compound; case; functional; remark; ΔGRC relative to isolated reactants (T = 25 °C) [kJ/mol]; free energy of the Si–O bond-forming transition state TS1 relative to the isolated reactants at 25 °C [kJ/mol]; ΔG of the adduct intermediate with respect to the separate reactants at 25 °C [kJ/mol]; Gibbs free energy of TS2 (Si–O bond cleavage) relative to the separated reactants at 25 °C [kJ/mol]; ΔG of the product complex vs. separated reactants (25 °C) [kJ/mol]
splitting of Si(CH₃)₃-OSi(CH₃)₃ at its Si-O bond by OH⁻ dissolved in water; microsolvated by 3 extra waters, 1 mol/L etchant, associative route; PBE0-D3(BJ)/SMD//B3LYP-D4; this method missed its lab check; 33.2; 90.0; 86.5; 95.9; 19.7